At the rev-vdW-DF2 on r2SCAN+rVV10 geometries level, one Ta atom on substrate-free monolayer 1H-MoTe2 with one vacant Mo site (remark: the same calculation in r2SCAN+rVV10 missed its lab check) shows a binding strength at the deepest site, measured from the isolated atom (positive if bound) of 12.10 eV, a transition-state energy relative to the isolated atom, for passage through the sheet of -4.77 eV, a most favorable site energy, adatom on the perfect sheet as reference of -9.87 eV and a saddle-point energy for permeation through the sheet, relative to an adatom on the pristine sheet of -2.54 eV.

At the r²SCAN level, a Ga atom (bonded to 4 O at 1.80 to 1.91 Å) in amorphous InGaZnO4 (defect-free, quenched sample 2) (remark: such values missed their lab check; a learned potential made the glass) shows a ⁷¹Ga QCC (C_Q) of 28.0 MHz and a quadrupolar asymmetry parameter ηQ of 0.62.

At the rev-vdW-DF2 with HSE06 band edges level, interstitial Pt in diamond-cubic Ge (Fd-3m) (with the pure elements as reservoirs) (remark: an unsure finite-size correction; a lower state may be missing; not checked against measurements) shows a formation energy ΔEf with the Fermi level at the center of the bandgap of 1.82 eV and a most stable charge state with the Fermi level at midgap of 0.00 e.

At the RPBE//r2SCAN+rVV10 level, the etch reaction ZnO(s) + 2 CF3COOH(g) → Zn(CF3COO)2(g) + H2O(g) of ZnO bulk (P63mc) (remark: only r2SCAN+rVV10 has a lab check's verdict) shows a ΔE_rxn per atom removed (overall reaction) of 0.22 eV.